Computed values

PBEsol on r2SCAN+rVV10 geometries gives Bi/Sc co-doped BaTiO3 perovskite (1 Bi replacing Ba and 1 Sc replacing Ti per 8 f.u.) (one quasi-random cell, stress-free, space group R3m, pseudocubic axes a ≤ b ≤ c) (remark: not checked against measurements) a mean Born effective charge of Ba along a of 2.82 e, a mean Born effective charge of Ba along b of 2.82 e, a mean Born effective charge of Ba along c of 2.82 e, a mean Born effective charge of Bi along a of 4.43 e, a mean Born effective charge of Bi along b of 4.43 e and a mean Born effective charge of Bi along c of 4.43 e.

PBEsol on r2SCAN+rVV10 geometries gives Ba/Hf co-doped CaTiO3 perovskite (2 Ba replacing Ca and 2 Hf replacing Ti per 8 f.u.) (one quasi-random cell, stress-free, space group Cc, pseudocubic axes a ≤ b ≤ c) (remark: not checked against measurements) a mean Born effective charge of Ba along a of 2.73 e, a mean Born effective charge of Ba along b of 2.73 e, a mean Born effective charge of Ba along c of 2.77 e, a mean Born effective charge of Ca along a of 2.51 e, a mean Born effective charge of Ca along b of 2.51 e and a mean Born effective charge of Ca along c of 2.55 e.